substitutional Co on W sites at the (112)[1-10] symmetric tilt grain boundary of C11b-WSi2, one solute atom per 0.82 nm²
functional: DFT-PBEsol
remark: not checked against measurements
lowest segregation energy, referenced to a substitutional site in bulk WSi2 (negative values favour segregation): -0.68 eV

InGaZnO4 (amorphous, low density, 5.24 g/cm³), O atom (bonded to 2 Ga and 1 Zn; to 1 In, 2 Ga and 1 Zn without the defect; 3.11 Å from the defect) at an O vacancy with one H 4.2 Å away (charge -1; as H on metal; the missing O was bonded to 2 In and 1 Zn; the metals nearest to the vacant site are In at 1.6 Å, In at 1.8 Å, Zn at 2.2 Å, Zn at 2.6 Å and In at 3.4 Å)
functional: DFT-r2SCAN
remark: such values missed their lab check; a learned potential made the glass; metals trap two of the electrons, and in HSE06 such forms are almost never as stable as charge +1
C_Q (e²qQ/h) of ¹⁷O: 4.29 MHz
electric-field-gradient (EFG) asymmetry η: 0.69